DFT results

## NaGeI3 (P21/m), sheet, 2 layers
PBE+D3(BJ) results
cleavage energy: 0.32 J/m2

## 1T-TaSe₂, 2D form, 2 monolayers
PBE+D3(BJ) results
cleavage energy: 0.64 J/m2

## Sn3GeSe8 (P-3m1), sheet, 2 layers
PBE+D3(BJ) results
cleavage energy: 0.40 J/m2

## Sb₂SeTe₂ (R3m, No. 160), 2D form, 2 monolayers
LDA results
cleavage energy: 0.43 J/m2